BEEF-vdW on rescaled rev-vdW-DF2 geometries gives subsurface interstitial S under the Si-terminated hexagonal MoSi2(10-11) surface (1.4 S atoms/nm², most stable site up to 2.15 Å deep) (remark: the same calculation in rev-vdW-DF2 missed its lab check on pure metals; a host atom moved far off its site; metastable, as a structure with a displaced host atom lies over 1 eV lower) a S absorption energy relative to H<sub>2</sub>S(g) − H<sub>2</sub>(g) (negative if exothermic) of 3.95 eV and an energy with respect to surface-adsorbed S of 5.41 eV.

rev-vdW-DF2 predicts that the band of the skeletal bend at CH bonded to two C and Ru (mixed with the bend of CH bonded to two C and Ir; skeletal bend at Ru bonded to five C and three Ir; the higher in wavenumber of 2 such; 2 modes per cell) at the reacting site after the step RuCp2 → Ru(C5H5)* + C5H5* on bare Ir(111) surface (1.0 nm² surface cell) (remark: not checked against measurements; the product may have lower forms) has an IR intensity per cell with the field normal to the surface of 4.7 km/mol.

HSE06 gives Ge<sub>As</sub> in Al<sub>8</sub>SbAs<sub>7</sub> (space group F-43m, No. 216) (ordered alloy, 24g site, CN = 4 (Al), mean bond 2.47 Å) a Ge–Al nearest-neighbour bond length for charge 0 of 2.45 Å, a displacement of Ge from the lattice site in charge state 0 of 0.10 Å, a Ge–Al nearest-neighbour bond length for charge -1 of 2.42 Å and a displacement of Ge from the lattice site in charge state -1 of 0.02 Å.

LAK on r²SCAN geometries predicts that an O atom (bonded to 3 Ga at 1.83 to 1.90 Å) in amorphous InGaO_x (In/Ga = 1/5) (sample 4, generated by quenching, no defect introduced) (remark: such values missed their lab check; a learned potential made the glass) has a ¹⁷O QCC (C_Q) of 5.47 MHz.

r²SCAN ΔSCF on r²SCAN+rVV10 geometries predicts that a W atom (bonded to 6 Cl, and to 2 Ni and 2 Al of the surface) of intact adsorbed WCl6 on bare NiAl(110) surface (adsorbate coverage of 1.08 per nm²) (remark: not checked against measurements; partly dissociated, with a bond stretched by over 18%; may be in another magnetic state; at best metastable, as a reacted form is lower; less sure for a transition metal in a compound) has a XPS chemical shift of W 4f7/2 vs. W bonded to 6 Cl in WCl<sub>6</sub>(g) (adsorbate-free surface work function added) of -5.91 eV, a W 4f7/2 binding-energy shift excluding final-state relaxation, with the pre-adsorption surface work function added (reference: W bonded to 6 Cl in gas-phase WCl<sub>6</sub>) of -2.48 eV and a final-state (FS) term of the W 4f7/2 CLS (ref. W bound to 6 Cl in WCl<sub>6</sub> gas, adsorbate-free surface WF added) of -3.43 eV.

PBEsol gives an isolated Ni adatom on Au(100) (remark: the same calculation in r2SCAN+rVV10 missed its lab check on metal adatoms) an atomic adsorption energy with respect to the isolated atom (negative means binding) of -4.232 eV.

r²SCAN+rVV10 predicts that Sn_5 on clean C54 TiSi<sub>2</sub>(001) (no chemical reaction with the support) (remark: this method missed its lab check; rests on an intact structure that is metastable against reacting with the surface; the thin slab distorts; the surface is metastable, as it has a lower form) has a relative energy of the upright or heaped isomer with respect to the flat-lying isomer of 1.40 eV.

r²SCAN+rVV10//rev-vdW-DF2 predicts that Ni(CH<sub>2</sub>CHCH<sub>2</sub>)* on Al-terminated Ni<sub>2</sub>Al<sub>3</sub>(10-11) (remark: the same calculation in rev-vdW-DF2 missed its lab check) has a formation energy relative to Ni(s), CH<sub>4</sub>(g) and H<sub>2</sub>(g) of 1.76 eV.

DD-r²SCAN predicts that N<sub>O</sub> in HZO (space group Pc, No. 7) (O site, CN = 2 Hf + 2 Zr, ⟨d⟩ = 2.19 Å, M = 0 μB (q = +7) and 1 μB (q = +6), metastable geometry for q = +6) (remark: it has rearranged away from the named sites; one charge is never the lowest (negative U); an unsure charge correction; a lower structure may be missing; the host also self-traps holes; such barriers missed their lab check, and real ones can be far lower) has a height of the crossing point above the initial-state minimum in the configuration coordinate diagram, hole capture at q = +6 of 1.89 eV and a Marcus activation energy for hole capture by the defect in charge state +6 of 1.93 eV.

PBE0-D3(BJ) on r²SCAN+rVV10 geometries gives the reaction Si-Si + HCl → Si-Cl + H-Si of one molecule with one Si-Si bond in hydrogenated amorphous silicon, with 10% H (modelled as H12Si108) (at one 2.29 Å bond picked for a low transition state, with the attacked Si bonded to 4 Si, and the leaving Si to 4 Si at angles of 62°, 111° and 138° to the bond) (remark: a learned potential made the glass; the attacked bond doesn't fully break) a calculated E<sub>g</sub> (Γ point, TS) of 2.21 eV and a calculated product-state energy gap of the cell at the Gamma point of 2.17 eV.

HSE06 ΔSCF on r²SCAN geometries predicts that an In atom (with a share of the trapped electrons; neighbours O at 2.09, 2.14, 2.22 and 2.40 Å; nearest metal In at 2.76 Å; 2.55 Å from the defect) at interstitial H (charge -1; as a hydroxyl; nearest metals Ga at 2.5 Å, In at 2.5 Å, In at 2.9 Å, In at 2.9 Å and Ga at 2.9 Å) in amorphous In-Ga oxide (In:Ga = 2:1) (remark: not checked against measurements; a learned potential made the glass; metals trap two of the electrons, and in HSE06 such forms are almost never as stable as charge +1; includes a lasting rearrangement of the glass; without the cell's charged background, about 0.2 eV higher per unit of positive charge) has a XPS chemical shift ΔE<sub>b</sub> of the In 3d level relative to its mean in the defect-free film of -0.11 eV.

PBEsol predicts that the band of the twist of NH2 bonded to Hf and Si (mixed with the wag of NH2 bonded to Hf and Si; one mode per cell) at the reacting site after the step N-H* + HfI4 → N-HfI3* + HI on β-Si3N4(0001) with 6.0 NH2 and 6.0 NH per nm² (1.5 nm² cell) (remark: not checked against measurements; the product may have lower forms; rough, from few k-points) has an infrared band strength per cell, summed over the two in-plane axes of 82 km/mol.

r²SCAN+rVV10 predicts that the band of the Hf-O stretch of O bonded to Al and Hf (mixed with the Al-O stretch of O bonded to Al and Hf; one mode per cell) at the reacting site after the step Al-O-H* + HfCl4 → Al-O-HfCl3* + HCl (earlier: AlMe3 monomer binds at O-H and loses Me as CH4, then H2O replaces the grafted group's Me with OH, releasing CH4 (twice)) on SiO<sub>2</sub>(101) (α-cristobalite, 4.9 single silanols/nm²) (1.6 nm² surface cell) (remark: not checked against measurements; the product may have lower forms) has an IR intensity per cell with the field normal to the surface of 22 km/mol.

CCSD(T)//ωB97X-D3(BJ) gives the insertion channel of the gas-phase GeH<sub>2</sub> + BCl<sub>3</sub> reaction leading to BCl<sub>2</sub>GeH<sub>2</sub>Cl an enthalpy change from reactants to products at 298 K of -150.7 kJ/mol.

r²SCAN ΔSCF predicts that an In atom (with a share of the trapped electrons; neighbours O at 2.17, 2.21, 2.34, 2.51 and 2.58 Å; nearest metal In at 3.06 Å; 2.91 Å from the defect) at interstitial H (charge -1; as a hydroxyl; nearest metals In at 2.3 Å, Zn at 2.4 Å, In at 2.5 Å, In at 2.7 Å and In at 2.9 Å) in a-In–Ga–Zn–O with cation ratio In:Ga:Zn = 10:1:1 (remark: not checked against measurements; a learned potential made the glass; it may ionize in a larger cell; metals trap two of the electrons, and in HSE06 such forms are almost never as stable as charge +1; includes a lasting rearrangement of the glass; without the cell's charged background, about 0.2 eV higher per unit of positive charge) has a XPS chemical shift ΔE<sub>b</sub> of the In 3d level relative to its mean in the defect-free film of -0.62 eV.

CCSD(T)//ωB97X-D3(BJ) predicts that the gas-phase dissociative ionization e⁻ + GeMe2(iPr) → GeMe2⁺ + iPr + 2 e⁻ (remark: not checked against measurements) has a thermodynamic threshold energy at 0 K of 9.79 eV.